Q: What does PBEsol on HSE06 geometries give for the Si–vacancy complex (Si_C–V_C) in 4H-SiC (P6_3mc) (4H polytype, charge -1, spin 1/2, on the quasi-cubic site of C and the quasi-cubic site of C, about C1 symmetry, nucleus: C with 4 Si at 1.87 to 1.96 Å, 4.64 Å from the atom with the most spin, mean of 2 alike)?
A: The isotropic ¹³C hyperfine coupling a is 48.0 MHz, the axial ¹³C hyperfine coupling b (A∥ = a + 2b) is 4.09 MHz and the net spin on the atom (in its Voronoi cell) is 0.057 electrons.